Computed values

bare α-Al$_2$O$_3$ (0001) substrate, surface Al atom (bonded to H and 3 O; 0.6 Å above the adsorbate-free surface's top heavy atom) beside reacted trisilylamine (split into H8NSi3 (on Al and O) and H (on Al)), adsorbate coverage of 0.73 per nm² by r2SCAN ΔSCF on r2SCAN+rVV10 geometries (remark: its lab check passed, but had no case like this; other products may be lower) -> XPS chemical shift of Al 2p3/2 from the substrate component -1.07 eV, initial-state contribution to the Al 2p3/2 core-level shift relative to the substrate peak -1.35 eV, final-state contribution to the Al 2p3/2 core-level shift relative to the substrate peak 0.28 eV